Simulation summary

α-cristobalite SiO2(101) with 4.9 Q³ silanols/nm², O atom (in C2H6InO3; bonded to O and In; accepting an H bond from O) of the adsorbed product of the step O-InMe2* + O3 → O-InMe(OOOMe)* (earlier: InMe3 binds at O-H and loses Me as CH4), coverage 0.61 × 10¹⁴ cm⁻² by HSE06 ΔSCF on r2SCAN+rVV10 geometries (remark: its lab check passed, but had no case like this; the product may have lower forms) -> O 1s BE (vs. E_vac of the adsorbate-free surface, one-point calibration to experiment) 537.99 eV, O 1s core-level shift with respect to the substrate line 0.04 eV